Computed values

Crystal	Symmetry	Functional	Volumetric mass density [g/cc]	Decomposition energy (negative if stable) [meV/atom]	Atomisation energy per atom [eV atom⁻¹]	Total DOS at the Fermi energy [per eV per atom]
Ti3Co4Ga	R-3m	DFT (r2SCAN)	7.28	-5	4.94	0.28